First-principles data

dreyerite (VBiO4), H-for-O substitution (H(O)), 1 of 24 replaced
functional: DFT-HSE06
theoretical widest gap near the Fermi level: 2.429 eV
theoretical gap between filled and empty levels: 2.429 eV
net spin moment of the cell: 1 μB
largest spin moment on one atom: 0.723 μB

Cs2VF6 [Fm-3m], Cr substituting for V, 1 in 4
functional: DFT-PBEsol
theoretical widest gap near the Fermi level: 3.011 eV
theoretical gap between filled and empty levels: 0.000 eV

ZrSiO4 [I41/amd], C substituting for Si, 25% C
functional: r2SCAN0
theoretical widest gap near the Fermi level: 7.133 eV
theoretical gap between filled and empty levels: 7.133 eV
measured: undoped ZrSiO4 (body-centred tetragonal, I41/amd): band gap 6.5 eV (approximate)

cubic Cu3N [Pm-3m]
functional: DFT-HSE06
theoretical widest gap near the Fermi level: 0.912 eV
theoretical gap between filled and empty levels: 0.912 eV
measured: optical gap 1.92 eV (anti-ReO3, UV-vis absorption)